First-principles data

We ran DFT-LDA on a sheet of GeSb2Te4 (+4% uniaxial strain along a shortest lattice vector, other dimensions held) (remark: doubtful) and found that its CBM depth below vacuum is 4.90 eV.
When B2BaCuO5 in #5 (+4.5% biaxial strain in the (001) plane) is calculated with PET-OMat-S (machine-learned potential), the strain energy is 19.23 meV atom⁻¹ and the ⟨σ_∥⟩ (tension positive) is 5.071 GPa.
When Ge2O8SiSn in #47 (-1.5% biaxial strain in the (001) plane) is calculated with rigid-ion Morse (force field), the strain energy is 9.734 meV atom⁻¹ and the ⟨σ_∥⟩ (tension positive) is -10.97 GPa.
When CSi4 in #74 is calculated with r2SCAN meta-GGA, the calculated bandgap energy is 0.00 eV. Experimentally, Si0.8C0.2 (alloy, amorphous) has a band gap of 2.0 eV (film, plasma-deposited from SiH4 and C2H4).
We ran r2SCAN meta-GGA on As2O6Sr in #162 (remark: doubtful) and found that its hole effective mass m_h* harmonically averaged over directions is 3.391 m₀.
We ran DFT (PBE) on a free-standing 2D crystal of ordered W0.5Mo0.5S2 (on the lattice of WMoSe4) and found that its calculated bandgap energy is 0.83 eV.
We ran DFT (PBEsol) on CdZn2P2 (cadmium zinc phosphide) in #111 (at 15 GPa) and found that its lattice constant a is 5.470 Å, its c lattice constant is 5.629 Å, its mass density is 6.017 g cm⁻³, its mean nearest-neighbour distance is 2.360 Å, its shortest Cd nearest-neighbour distance is 2.495 Å and its maximum first-shell bond length around cadmium is 2.814 Å.
When ordered AlAs0.5Sb0.5 in #160 (-1.5% biaxial strain in the (0001) plane) is calculated with DFT (PBE), the calculated lowest direct band-gap energy E_dir is 0.423 eV.